Computed values

crystal	symmetry	theory	result
AlB24Mn2Si3	No. 31	r2SCAN	density 2.81 g/cm³; energy above competing phases 88 meV/atom; cohesive energy 5.77 eV/atom
CFe5Ta	No. 123	r2SCAN	density 9.35 g/cm³; energy above competing phases 87 meV/atom; cohesive energy 5.67 eV/atom; states at Fermi level 0.56 per eV per atom